Task: estimate the rev-vdW-DF2 result for BHOH adsorbed on Mo(110) (remark: this method missed its lab check).
Answer: formation energy w.r.t. BH₃(g) + H₂O(g) + H₂(g) -2.96 eV